{"compound": "Ca2AlF8", "space_group": "C2/m", "method": "DFT-r2SCAN", "shear elastic modulus [GPa]": 28.3, "Young's modulus [GPa]": 75.1, "ν": 0.33, "ρ_calc [g cm⁻³]": 3.11, "incompressibility K [GPa]": 68.4, "A^U": 6.9}
{"compound": "monoclinic LiNb3O8", "space_group": "C2/c", "method": "DFT-r2SCAN", "shear elastic modulus [GPa]": 58.9, "Young's modulus [GPa]": 149, "ν": 0.27, "ρ_calc [g cm⁻³]": 4.98, "incompressibility K [GPa]": 105, "A^U": 0.27}
{"compound": "cubic Mn4C", "space_group": "Pm-3m", "method": "DFT-r2SCAN", "shear elastic modulus [GPa]": 93.7, "Young's modulus [GPa]": 216, "ν": 0.15, "ρ_calc [g cm⁻³]": 6.02, "incompressibility K [GPa]": 103, "A^U": 0.12}
{"compound": "monoclinic SrSn2Cl6·5H2O", "space_group": "C2/c", "method": "r²SCAN+rVV10", "shear elastic modulus [GPa]": 10.9, "Young's modulus [GPa]": 27.9, "ν": 0.28, "ρ_calc [g cm⁻³]": 2.95, "incompressibility K [GPa]": 20.5, "A^U": 0.31}
{"compound": "orthorhombic Sc2CrSbO8", "space_group": "Cmmm", "method": "r²SCAN+U", "shear elastic modulus [GPa]": 98.3, "Young's modulus [GPa]": 253, "ν": 0.29, "ρ_calc [g cm⁻³]": 4.82, "incompressibility K [GPa]": 197, "A^U": 1.8}
{"compound": "monoclinic AgBiO2", "space_group": "P2_1/m", "method": "r²SCAN+rVV10", "shear elastic modulus [GPa]": 16.9, "Young's modulus [GPa]": 45.9, "ν": 0.36, "ρ_calc [g cm⁻³]": 8.34, "incompressibility K [GPa]": 51.2, "A^U": 5.0}
{"compound": "MgAlTiS4", "space_group": "Imma", "method": "DFT-r2SCAN", "shear elastic modulus [GPa]": 25.3, "Young's modulus [GPa]": 68.9, "ν": 0.36, "ρ_calc [g cm⁻³]": 2.77, "incompressibility K [GPa]": 83.6, "A^U": 4.8}
{"compound": "rhombohedral La8O5N3", "space_group": "R-3m", "method": "DFT-r2SCAN", "shear elastic modulus [GPa]": 68.4, "Young's modulus [GPa]": 175, "ν": 0.28, "ρ_calc [g cm⁻³]": 7.28, "incompressibility K [GPa]": 132, "A^U": 0.18}
{"compound": "hexagonal ErNi2Al3", "space_group": "P6/mmm", "method": "DFT-r2SCAN", "shear elastic modulus [GPa]": 80.7, "Young's modulus [GPa]": 200, "ν": 0.24, "ρ_calc [g cm⁻³]": 6.56, "incompressibility K [GPa]": 126, "A^U": 0.06}
{"compound": "monoclinic K3Cu3Nb2S8", "space_group": "C2/c", "method": "r²SCAN+rVV10", "shear elastic modulus [GPa]": 11.2, "Young's modulus [GPa]": 28.4, "ν": 0.27, "ρ_calc [g cm⁻³]": 3.20, "incompressibility K [GPa]": 17.0, "A^U": 3.2}
{"compound": "tetragonal MgPtAu2", "space_group": "I-4m2", "method": "DFT-r2SCAN", "shear elastic modulus [GPa]": 51.0, "Young's modulus [GPa]": 138, "ν": 0.35, "ρ_calc [g cm⁻³]": 15.4, "incompressibility K [GPa]": 152, "A^U": 0.47}
{"compound": "Ti4CuSi4", "space_group": "C2/m", "method": "DFT-r2SCAN", "shear elastic modulus [GPa]": 100, "Young's modulus [GPa]": 248, "ν": 0.23, "ρ_calc [g cm⁻³]": 4.68, "incompressibility K [GPa]": 156, "A^U": 0.25}
{"compound": "orthorhombic UIrSi", "space_group": "Pnma", "method": "DFT-r2SCAN", "shear elastic modulus [GPa]": 59.7, "Young's modulus [GPa]": 160, "ν": 0.34, "ρ_calc [g cm⁻³]": 13.8, "incompressibility K [GPa]": 158, "A^U": 0.20}
{"compound": "orthorhombic Mo2RuAl", "space_group": "Immm", "method": "DFT-r2SCAN", "shear elastic modulus [GPa]": 130, "Young's modulus [GPa]": 332, "ν": 0.27, "ρ_calc [g cm⁻³]": 9.14, "incompressibility K [GPa]": 245, "A^U": 0.19}
{"compound": "tetragonal Gd2Cu2O2SeS", "space_group": "P4mm", "method": "DFT-r2SCAN", "shear elastic modulus [GPa]": 41.8, "Young's modulus [GPa]": 109, "ν": 0.30, "ρ_calc [g cm⁻³]": 7.54, "incompressibility K [GPa]": 90.9, "A^U": 0.61}
{"compound": "triclinic Bi4Ta2O11", "space_group": "P-1", "method": "DFT-r2SCAN", "shear elastic modulus [GPa]": 48.3, "Young's modulus [GPa]": 122, "ν": 0.27, "ρ_calc [g cm⁻³]": 9.22, "incompressibility K [GPa]": 78.6, "A^U": 1.4, "experiment": "Bi4Ta2O11 (phase not stated): density 9.306 g/cm³ (from XRD lattice parameters)"}